First-principles data

formula, space group, case, functional, remark, total magnetic moment per cell [Bohr magnetons], largest on-site spin moment [Bohr magnetons]
InAlSb2, R3m, "Ge substituting for Al (site 2 of 2), 1 in 8", DD-r2SCANH, doubtful, 0.251, 0.032